DFT results

Formula  Case  Method  Remark  E(-1/-2) − EV in terms of the 4H-SiC valence band edge [eV]
interstitial O near the interface of SiO2 on the polar faces of 4H-SiC (model 3)  5.6 Å into the 4H-SiC from interface 1, the Si face, (0001), of 4H-SiC against SiO2, bonded to 1 C + 2 Si at charge +2, bonded to 4 Si at charge -2  HISS  one site in one model; a metastable level in HSE06; a charge may be bound only by the small cell; its depth differs with its charge; the same calculation in HSE06 missed its lab check  2.09